DFT results

Crystal & Space group & System & Functional & Result \\
\hline
V6Mo3MnCr2 & Cmmm & +2.4% uniaxial strain along [010], other dimensions held & DFT-r2SCAN & DOS within ~0.4 eV of EF 0.794 states/eV per atom; total energy per atom referenced to zero strain 7.144 meV/atom; tension-positive uniaxial stress 7.109 GPa \\
Ti6Nb2VZn3 & Cmmm & +2.4% biaxial strain in the (001) plane, other dimensions held & DFT-r2SCAN & DOS within ~0.4 eV of EF 1.319 states/eV per atom; total energy per atom referenced to zero strain 15.42 meV/atom; direction-averaged in-plane stress σip (positive for tension) 5.853 GPa \\
Sc6Sn2SiTe3 & C2/m & under 1 GPa pressure & AM05 & DOS within ~0.4 eV of EF 0.342 states/eV per atom \\
TaNbAu10 & C2/m & - & OFR2 & DOS within ~0.4 eV of EF 0.688 states/eV per atom \\
ordered Ge0.5Si4.5C & Pmm2 & [100] axis strained uniaxially by +1.6% & DFT-r2SCAN & DOS within ~0.4 eV of EF 0.040 states/eV per atom; total energy per atom referenced to zero strain 2.417 meV/atom; tension-positive uniaxial stress 2.973 GPa \\
Sc6AlGaSi4 & C2/m & -0.8% biaxial strain in the (001) plane & DFT-r2SCAN & DOS within ~0.4 eV of EF 0.502 states/eV per atom; total energy per atom referenced to zero strain 1.902 meV/atom; direction-averaged in-plane stress σip (positive for tension) -2.101 GPa \\
Ca2ZnNiRu & Cm & - & DFT-HSE06 & DOS within ~0.4 eV of EF 0.325 states/eV per atom; spin polarization around the Fermi energy 4.77 %; highest spin moment of any atom 0.876 μB; Ca2ZnNi2–Ca2ZnRu2 mixing energy (Immm endmembers as reference) 23.06 meV/atom \\
Sr2Au3Ga & Pmm2 & - & DFT-r2SCAN & DOS within ~0.4 eV of EF 0.498 states/eV per atom \\
YAg2Ga2 & Fmmm & - & DFT (LDA) & DOS within ~0.4 eV of EF 0.519 states/eV per atom \\
NbReMo2Se8 & Pmm2 & (010) biaxial strain, ε∥ = +3%, ε⊥ = 0 & DFT (LDA) & DOS within ~0.4 eV of EF 0.442 states/eV per atom \\
Ir2Ni & P-3m1 & - & DFT-PBEsol & DOS within ~0.4 eV of EF 1.309 states/eV per atom; spin polarization around the Fermi energy -2.23 %; highest spin moment of any atom 0.069 μB \\
Hf2SnPtSe8 & P3m1 & using the Hf2SnPtS8 cell parameters & DFT (LDA) & DOS within ~0.4 eV of EF 0.160 states/eV per atom \\
Cd6STe5 & C2/m & - & DFT-HSE06 & DOS within ~0.4 eV of EF 0.261 states/eV per atom \\
ordered GeS0.25Se1.75 & P3m1 & using the Sn4SSe7 cell parameters & SOGGA11 & DOS within ~0.4 eV of EF 0.489 states/eV per atom \\
IrGe2 & Pnnm & - & HSE12s & DOS within ~0.4 eV of EF 0.302 states/eV per atom \\
PtPdNi2 & Cmmm & - & PBEsol+SOC & DOS within ~0.4 eV of EF 1.564 states/eV per atom; highest spin moment of any atom 0.714 μB; magnitude of the largest atomic orbital magnetic moment 0.114 μB \\